Simulation summary

| compound | space group | system | method | remark | result |
|---|---|---|---|---|---|
| Pt3PdSi4 | Pm | +1% (010) biaxial strain | PBEsol | - | density of states within about 0.2 eV of the Fermi level 0.243 states/eV per atom; energy relative to the unstrained cell 2.018 meV/atom; mean in-plane stress, positive in tension 2.257 GPa |
| Li2TaNbO6 | R-3 | +1.5% (0001) biaxial strain | HSE06@PBE | - | calculated band gap 4.7 eV |
| Mg2ZrSiO6 | R3 | - | r²SCAN | doubtful | hole mass (harmonic mean over directions) 2.598 m_e |
| hafnium titanate | P-421m | - | PBEsol | - | hole mass (harmonic mean over directions) 2.407 m_e |
| Ir2Au2Ga3Al3 | Pm | - | PET-MAD-S 1.6 (machine-learned potential) | - | volume 17 Å³ per atom |
| MnVC2 | Amm2 | - | PW91 | - | net moment 0.2 μB per atom |
| SiZrCN | P4/mmm | - | PBEsol | - | elastic constant C13 80.62 GPa; elastic constant C33 338.2 GPa; elastic constant C44 101.8 GPa; Poisson's ratio (Hill average) 0.211; longitudinal speed of sound in a polycrystal 8.845 km/s; transverse speed of sound in a polycrystal 5.353 km/s |
| trititanium aluminide | P63/mmc | -0.75% (0001) biaxial strain | r²SCAN | - | lowest optical phonon at the zone centre (negative if imaginary) 157.7 cm⁻¹ |